Calculations on outward diffusion of H at the Mo/Si-terminated tetragonal MoSi2(110) surface (the most weakly bound atom of an adsorbed layer of 9.3 H atoms/nm² (5 per cell), with the others left on the surface, from its most stable site 2.15 to 4.3 Å deep to that up to 2.15 Å deep) with r2SCAN+rVV10 on rescaled rev-vdW-DF2 geometries (remark: not checked against measurements) yield a ZPE-uncorrected overall barrier of 0.44 eV.
Calculations on the etch step *RuCl + *Cl → RuCl2(g) (the Ru is an adatom, and takes Cl from the terrace) on Cl-covered Ru(10-10) (1.1 Cl atoms per nm² on the terrace) (0.92 nm² cell) with r2SCAN+rVV10 (remark: not checked against measurements; r2SCAN+rVV10's magnetism here may be an artefact; the open-shell product is less sure; the saddle may be that of another motion) yield an effective activation energy E_a,eff (largest uphill climb from any state to a later one, desorption included) of 6.02 eV.
Calculations on the reaction O-H* + O-Pd(acac)* → (O)2Pd* + Hacac (later ligand exchange; following O-H* + Pd(acac)2 → O-Pd(acac)* + Hacac; the grafted Pd is bonded to one O and one OH of the surface) on amorphous SiO2 with 4.1 OH per nm² (1.45 nm² cell) with HSE06-D3(BJ)//r2SCAN+rVV10 (remark: r2SCAN+rVV10 missed its lab check on barriers; may be largely strain; one patch of a glass that a learned potential made; the path ends above the lowest product, and the step's own rise may be far lower) yield a maximum rise in energy from any state to a later one on the full reaction and desorption profile of 3.57 eV.
With r2SCAN+rVV10 on rescaled rev-vdW-DF2 geometries, we obtain for outward diffusion of H at the Si/Ti-terminated Ti5Si3(0001) surface (2.1 H atoms/nm², from its most stable site 2.15 to 4.3 Å deep to that up to 2.15 Å deep) (remark: not checked against measurements; the slab may have a lower magnetic state) a ZPE-uncorrected overall barrier of 0.45 eV.
With BEEF-vdW on rescaled rev-vdW-DF2 geometries, we obtain for H diffusion into the Rh(100) surface (the most weakly bound atom of an adsorbed layer of 15.5 H atoms/nm² (9 per cell), with the others left on the surface, from its most stable site on the surface to that up to 2.15 Å deep) (remark: not checked against measurements) a ZPE-uncorrected overall barrier of 0.74 eV.
Calculations on the etch step (*Si)2(*SiF)Si• + SF4(g) → (*Si)2(*SiF)SiF + SF3(g) (the dangling bond taking F from SF4) on Si(100)-(2×1):F with one F per dimer atom (1.18 nm² cell) with HSE06-D3(BJ)//r2SCAN+rVV10 with a CCSD(T) cluster correction (remark: this method missed its lab check on barriers; a structure isn't fully relaxed; semilocal DFT tends to lower or remove radicals' barriers) yield a largest forward energy span between any two states of the reaction profile, including desorption of 0.35 eV.
Calculations on the etch step *PH2 + *PH → *P + PH3(g) (PH3 forming from PH2 and a neighbouring PH; once the site has reacted with 3 HF) on adsorbate-free GaP(110) (1.25 nm² cell) with r2SCAN+rVV10 (remark: not checked against measurements; a better way to the gas may need less; the initial surface may have a lower form) yield a largest forward energy span between any two states of the reaction profile, including desorption of 1.87 eV.
With r2SCAN+rVV10 on rescaled rev-vdW-DF2 geometries, we obtain for O migration toward the Co/Si-terminated (110) face of CoSi2 from just beneath it (the most weakly bound atom of an adsorbed layer of 4.9 O atoms/nm² (4 per cell), with the others left on the surface, from its most stable site up to 2.15 Å deep to that on the surface) (remark: not checked against measurements; a whole plane shifted sideways, so it may depend on the slab's size) a ZPE-uncorrected overall barrier of 0.77 eV.
Calculations on inward diffusion of O at the Al-terminated γ-TiAl(110) surface (indices of the four-atom cell, the most weakly bound atom of an adsorbed layer of 10.2 O atoms/nm² (7 per cell), with the others left on the surface, from its most stable site on the surface to that up to 2.15 Å deep) with BEEF-vdW on rescaled rev-vdW-DF2 geometries (remark: not checked against measurements; the saddle leads to a state with another adatom moved) yield a ZPE-uncorrected overall barrier of 0.83 eV.
With rev-vdW-DF2, we obtain for outward diffusion of F at the Si-terminated NiSi2(111) surface (the most weakly bound atom of an adsorbed layer of 5.9 F atoms/nm² (3 per cell), with the others left on the surface, from its most stable site up to 2.58 Å deep to that on the surface) (remark: not checked against measurements; a whole plane shifted sideways, so it may depend on the slab's size; the saddle leads to a state with another adatom moved) a ZPE-uncorrected overall barrier of 0.76 eV, a zero-point energy correction to the barrier of -0.01 eV and a pre-exponential factor at 300 °C of 3.3e+12 s⁻¹.
With RPBE//r2SCAN+rVV10, we obtain for the ligand transfer F* + BBr3 → Br* + BFBr2, which hands Br to a top Al atom (originally bonded to 2 O and 2 F) on (0001) surface of fluorinated α-Al2O3, 10.2 F atoms/nm² (1.37 nm² cell) (remark: r2SCAN+rVV10 missed its lab check on barriers; no saddle was found; the starting site has a lower form) an effective activation energy E_a,eff (largest uphill climb from any state to a later one, desorption included) of 0.60 eV.
With rev-vdW-DF2//r2SCAN+rVV10, we obtain for the etch step *TaF3 + *F → TaF4(g) (the Ta is an adatom, and takes F from the terrace) on F-covered Ta(110) (0.8 F atoms per nm² on the terrace) (1.23 nm² cell) (remark: not checked against measurements; a higher saddle may lie on the way; the open-shell product is less sure) an effective activation energy E_a,eff (largest uphill climb from any state to a later one, desorption included) of 3.37 eV.
With RPBE//r2SCAN+rVV10, we obtain for the etch step *Ti + *NH2 + HBr(g) → *Ti-Br + NH3(g) (HBr turning NH2 into NH3; once the site has reacted with 2 HBr) on adsorbate-free TiN(100) (1.16 nm² cell) (remark: not checked against measurements; a barrierless path may exist; a higher saddle may lie on the way) an effective activation energy E_a,eff (largest uphill climb from any state to a later one, desorption included) of 0.49 eV.
With BEEF-vdW on rescaled rev-vdW-DF2 geometries, we obtain for inward diffusion of N at the Si-terminated tetragonal WSi2(112) surface (the most weakly bound atom of an adsorbed layer of 9.7 N atoms/nm² (8 per cell), with the others left on the surface, from its most stable site on the surface to that up to 2.15 Å deep) (remark: not checked against measurements; the layer reconstructs the surface, and other reconstructions may be lower; metastable, as a structure with one of the layer's atoms under the surface lies lower; the highest saddle may be that of a move along the surface) a ZPE-uncorrected overall barrier of 1.37 eV.
With RPBE//r2SCAN+rVV10, we obtain for the ligand transfer F* + PCl3 → Cl* + PFCl2, which hands Cl to a top Zn atom (originally bonded to 4 F and 1 O) on fluorinated (10-10)-oriented wurtzite ZnO, fluorine areal density 11.9×10¹⁴ cm⁻² (1.34 nm² cell) (remark: r2SCAN+rVV10 missed its lab check on barriers; a higher saddle may lie on the way; the barrier may be largely the molecule's release from another site; the product has a lower form; the surface is metastable, as it has a lower form) an effective activation energy E_a,eff (largest uphill climb from any state to a later one, desorption included) of 1.29 eV.
With HSE06-D3(BJ)//r2SCAN+rVV10, we obtain for the etch step (*Ge)GeF3 + Br(g) → *Ge• + GeBrF3(g) (Br• breaking the last Ge-Ge back bond; once the site has reacted with 2 F2) on Ge(100)-(2×1), with one F on each dimer atom (1.28 nm² cell) (remark: this method missed its lab check on barriers; a barrierless path may exist; any barrier to the etchant's arrival is left out; other bonds change too; semilocal DFT tends to lower or remove radicals' barriers; the saddle covers only a later part of the step) an effective activation energy E_a,eff (largest uphill climb from any state to a later one, desorption included) of 0.65 eV.
With r2SCAN+rVV10, we obtain for the etch step *Ga + *OH + HBr(g) → *Ga-Br + H2O(g) (HBr turning OH into H2O) on β-Ga2O3(010) hydroxylated to 5.8 terminal OH and 5.8 bridging OH per nm² (1.37 nm² cell) (remark: not checked against measurements; a barrierless path may exist; a better way to the gas may need less; a higher saddle may lie on the way; the saddle covers only a later part of the step) a largest forward energy span between any two states of the reaction profile, including desorption of 1.41 eV.
With rev-vdW-DF2, we obtain for N diffusion toward the bulk at the Sc-terminated ScSi(010) surface (axes c < a < b, the most weakly bound atom of an adsorbed layer of 5.2 N atoms/nm² (3 per cell), with the others left on the surface, from its most stable site on the surface to that up to 2.15 Å deep) (remark: not checked against measurements; a lower route may have been missed) a ZPE-uncorrected overall barrier of 0.51 eV, a zero-point energy correction to the barrier of 0 eV and a pre-exponential factor at 300 °C of 5e+12 s⁻¹.
With BEEF-vdW on rescaled rev-vdW-DF2 geometries, we obtain for diffusion of subsurface N toward the Cu(110) surface (1.8 N atoms/nm², from its most stable site 2.15 to 4.3 Å deep to that up to 2.15 Å deep) (remark: the same calculation in rev-vdW-DF2 missed its lab check; a whole plane shifted sideways, so it may depend on the slab's size) a ZPE-uncorrected overall barrier of 0.64 eV.
With rev-vdW-DF2, we obtain for S migration toward the Si-terminated (021) face of ZrSi2 from below (axes c < a < b, 1.6 S atoms/nm², from its most stable site up to 2.58 Å deep to that on the surface) (remark: not checked against measurements; metastable, as a structure with a displaced host atom lies over 1 eV lower) a ZPE-uncorrected overall barrier of 0.24 eV, a zero-point energy correction to the barrier of -0.02 eV and a pre-exponential factor at 300 °C of 5.2e+12 s⁻¹.
With rev-vdW-DF2//r2SCAN+rVV10, we obtain for the reaction O-H* + Sn(NEtMe)4 → O-Sn(NEtMe)3* + HNEtMe (first ligand exchange) on hydroxylated rutile SnO2(110) with terminal OH at 4.7 nm⁻² and bridging OH at 4.7 nm⁻² (1.29 nm² cell) (remark: r2SCAN+rVV10 missed its lab check on barriers; a barrierless path may exist; a lower path may exist; other bonds change too; sensitive to the slab's thickness) a maximum uphill energy along the full pathway through desorption, from any state to any later one of 0.87 eV.
With RPBE on rescaled rev-vdW-DF2 geometries, we obtain for outward diffusion of F at the Si/Ti-terminated C54-TiSi2(131) surface (axes a < b < c, the most weakly bound atom of an adsorbed layer of 5.4 F atoms/nm² (4 per cell), with the others left on the surface, from its most stable site up to 2.15 Å deep to that on the surface) (remark: not checked against measurements; the saddle leads to a state with a displaced host atom) a ZPE-uncorrected overall barrier of 0.05 eV.
With RPBE on rescaled rev-vdW-DF2 geometries, we obtain for N diffusion toward the bulk at the Al-terminated NiAl(100) surface (1.5 N atoms/nm², from its most stable site up to 2.15 Å deep to that 2.15 to 4.3 Å deep) (remark: not checked against measurements; run without spin, though it may be magnetic) a ZPE-uncorrected overall barrier of 0.94 eV.
With rev-vdW-DF2//r2SCAN+rVV10, we obtain for the ligand transfer F* + SiCl(CH3)3 → Cl* + SiF(CH3)3, which hands Cl to a top In atom (originally bonded to 6 F) on InF3(01-12) (1.17 nm² cell) (remark: r2SCAN+rVV10 missed its lab check on barriers; a more strongly bound state lies off this path) an effective activation energy E_a,eff (largest uphill climb from any state to a later one, desorption included) of 0.45 eV.
Calculations on the reaction N-H* + N-Ta(NH2)4* → (N)2Ta(NH2)3* + NH3 (condensation; following N-H* + TaCl5 → N-TaCl4* + HCl and then N-TaCl4* + NH3 → N-TaCl3(NH2)* + HCl and then N-TaCl3(NH2)* + NH3 → N-TaCl2(NH2)2* + HCl and then N-TaCl2(NH2)2* + NH3 → N-TaCl(NH2)3* + HCl and then N-TaCl(NH2)3* + NH3 → N-Ta(NH2)4* + HCl; the grafted Ta is bonded to one N of the surface) on AlN(10-10) fully covered by NH2 on the top Al sites and H on the top N sites, one per site (0.93 nm² cell) with rev-vdW-DF2//r2SCAN+rVV10 (remark: not checked against measurements; a surface group had already gained or lost an atom, unlike in the equation; the path ends above the lowest product, and the step's own rise may be far lower; the starting fragment isn't quite the equation's) yield a maximum uphill energy along the full pathway through desorption, from any state to any later one of 1.05 eV.
With r2SCAN+rVV10 on rescaled rev-vdW-DF2 geometries, we obtain for B diffusion into the Mo(100) surface (1.3 B atoms/nm², from its most stable site on the surface to that up to 2.15 Å deep) (remark: not checked against measurements; the saddle leads to a state with a displaced host atom) a ZPE-uncorrected overall barrier of 2.25 eV.
With rev-vdW-DF2//r2SCAN+rVV10, we obtain for the etch step *PdCl + *Cl → PdCl2(g) (the Pd is an adatom, and takes Cl from the terrace) on Cl-covered Pd(111) (1.0 Cl atoms per nm² on the terrace) (1.05 nm² cell) (remark: not checked against measurements; a higher saddle may lie on the way; its electronic state is in doubt; the open-shell product is less sure) an effective activation energy E_a,eff (largest uphill climb from any state to a later one, desorption included) of 3.80 eV.
Calculations on the etch step (*N)2(*NH)SiF + HF(g) + NH3(g) → (*N)(*NH)SiF2 + *NH + NH3(g) (HF breaking the Si-N back bond (to *N), with NH3 as the proton's relay) on β-Si3N4(0001) with 6.0 F and 6.0 NH per nm² (1.50 nm² cell) with rev-vdW-DF2//r2SCAN+rVV10 (remark: r2SCAN+rVV10 missed its lab check on barriers; a better way to the gas may need less) yield a largest forward energy span between any two states of the reaction profile, including desorption of 1.39 eV.
With HSE06-D3(BJ)//r2SCAN+rVV10, we obtain for the etch step *AsH2 + *AsH → *As + AsH3(g) (AsH3 forming from AsH2 and a neighbouring AsH; once the site has reacted with 3 HCl) on adsorbate-free GaAs(110) (1.35 nm² cell) (remark: not checked against measurements; a better way to the gas may need less; the initial surface may have a lower form) a largest forward energy span between any two states of the reaction profile, including desorption of 2.23 eV.
Calculations on Cl diffusion into the Al-terminated θ-CuAl2(001) surface (1.4 Cl atoms/nm², from its most stable site up to 2.15 Å deep to that 2.15 to 5 Å deep) with BEEF-vdW on rescaled rev-vdW-DF2 geometries (remark: not checked against measurements) yield a ZPE-uncorrected overall barrier of 0.65 eV.
With ωB97M-V//r2SCAN+rVV10, we obtain for the ligand transfer F* + MoO2Cl2 → Cl* + MoO2FCl, which hands Cl to a top La atom (originally bonded to 9 F) on LaF3(0001) (1.33 nm² cell) (remark: r2SCAN+rVV10 missed its lab check on barriers; a higher saddle may lie on the way; a lower path may exist; a more strongly bound state lies off this path; other bonds change too) an effective activation energy E_a,eff (largest uphill climb from any state to a later one, desorption included) of 1.31 eV.
Calculations on the reaction O-H* + SiH2(NHtBu)2 → O-SiH2(NHtBu)* + tBuNH2 (first ligand exchange) on (-111) surface of monoclinic HfO2, hydroxylated with 2.3 terminal and 2.3 bridging OH per nm² (1.31 nm² cell) with r2SCAN+rVV10 (remark: this method missed its lab check on barriers; a more strongly bound state lies off this path; the gas binds more strongly elsewhere, from where a barrier would be higher; the path ends above the lowest product, and the step's own rise may be far lower; the saddle may be that of another motion) yield a maximum rise in energy from any state to a later one on the full reaction and desorption profile of 0.92 eV.